DFT results

Compound, Space group, Case, Method, Lowest Γ-point phonon frequency excluding acoustic modes (imaginary reported as negative) [cm-1]
Al2GaNSb2, "P3m1, trigonal", -, PET-OMat-S (machine-learned potential), 27.18
Mn2NiAgAl4, "Pmmm, orthorhombic", -, PET-OMat-S (machine-learned potential), 72.26
Sn2GeSiO8, "I-4, tetragonal", -, SevenNet-0 (machine-learned potential), 91.70
AlNO4, "P3221, trigonal", -, SevenNet-l3i5 (machine-learned potential), 78.80
TiO2-II, -, +1% axial strain in the [001] direction, Buckingham (force field), 227.1
γ-Ge3N4, Fd-3m, +0.75% biaxial strain in the (001) plane, DFT-PBEsol, 142.8
Cd3HgSe4, "P-43m, cubic", -, DFT-PBEsol, 28.25
NbS2, -, "sheet, on the lattice of NbSe2", PET-MAD-S 1.6 (machine-learned potential), 207.4